{"formula": "FeCl2", "sg": "C2/m", "xc": "r2SCAN+U+rVV10", "slope of Eg versus pressure [meV/GPa]": -46.8, "calculated band gap volume deformation potential [eV]": 1.04, "calculated slope of the minimum direct gap vs. ln(V/V0) [eV]": 1.03, "volume dependence of the magnetic moment, ∂ln m/∂ln V": 0.01, "modulus of hydrostatic compression [GPa]": 22.2, "observed": "FeCl2 (R-3m): bulk modulus = 35.3 GPa"}
{"formula": "antiferroelectric KCN", "xc": "DFT (r2SCAN)", "slope of Eg versus pressure [meV/GPa]": -147, "calculated band gap volume deformation potential [eV]": 2.51, "calculated slope of the minimum direct gap vs. ln(V/V0) [eV]": 1.57, "modulus of hydrostatic compression [GPa]": 17.1, "observed": "KCN (NaCl type, Fm-3m): bulk modulus = 14.3 GPa"}